Calculated properties

Task: estimate the LDA result for monoclinic TiIr2PtSi4 (Pm, No. 6).
Answer: N(E) within ~0.2 eV of EF 0.471 states/eV per atom

Task: estimate the PET-OMat-S+D3(BJ) (machine-learned potential) result for Hg2NBr (R3m) (at 2 GPa).
Answer: atomic volume 23.1 Å³ per atom

Task: estimate the r2SCAN result for monoclinic Si4GeSn3 (P2, No. 3) (under uniaxial strain of +3% in the [010] direction).
Answer: atomic volume 25.8 Å³ per atom

Q: What does PBE give for orthorhombic TaNb2C3 (Immm, No. 71) (-3.6% biaxial strain parallel to (100))?
A: The N(E) within ~0.2 eV of EF is 0.334 states/eV per atom, the energy relative to the unstrained structure is 62.95 meV atom⁻¹ and the ⟨σ∥⟩ (tension positive) is -26.35 GPa.